| Formula | Space group | System | Functional | Remark | Result | measured |
|---|---|---|---|---|---|---|
| tetragonal Fe₂Ru₉Cu | #123 | - | mTASK | doubtful | DOS within ~0.4 eV of EF 0.887 states/eV per atom; spin polarization near the Fermi level -8.55 %; maximum site-projected spin moment 2.950 Bohr magnetons | - |
| tetragonal WMnPd₄ | #123 | - | r²SCAN | not the ground state | DOS within ~0.2 eV of EF 0.471 states/eV per atom; spin polarization near the Fermi level 3.19 %; maximum site-projected spin moment 4.082 Bohr magnetons | - |
| tetragonal HfZrPt₂AlBi | #82 | - | r²SCAN | - | lattice parameter along the a axis 6.346 angstrom; lattice parameter c 12.66 angstrom; D_calc 11.67 g cm⁻³; ⟨dNN⟩ 2.670 angstrom; shortest bond length from Bi to its first coordination sphere 2.815 angstrom; first-shell Bi bond distance (max.) 3.228 angstrom | - |
| monoclinic PdSBr | #12 | +1.5% isotropic strain within the (001) plane | r2SCAN+rVV10 | - | ΔE vs. the undeformed cell 2.433 meV per atom; direction-averaged in-plane stress σip (positive for tension) 1.164 GPa | - |
| Mn2FeAs | F-43m | +2% biaxial strain in the (110) plane | PBEsol | doubtful | DOS within ~0.2 eV of EF 0.771 states/eV per atom; average vF 1.646 10⁵ m/s; spin polarization near the Fermi level 96.67 %; maximum site-projected spin moment 2.660 Bohr magnetons; magnetocrystalline anisotropy energy (positive for an easy axis) 0.007 meV per atom; E_MCA/V (easy axis positive) 0.092 MJ/m³ | - |
| trigonal HfWVTe₆ | #156 | - | optB88-vdW | doubtful: it includes the strain energy of another functional's geometry | formation enthalpy -0.27 eV atom⁻¹ | - |
| orthorhombic MoAs (molybdenum monoarsenide) | #63 | lattice fixed to that of NbAs | SevenNet-0 (machine-learned potential) | - | bulk modulus B 97 GPa | - |
| hexagonal GdCuSi | #194 | -4.5% biaxial (101̄0) strain at constant perpendicular cell length | r²SCAN | - | net spin moment 2.37 μB/atom | unstrained GdCuSi (AlB2 type, P6/mmm): saturation moment per atom 2.3 μB |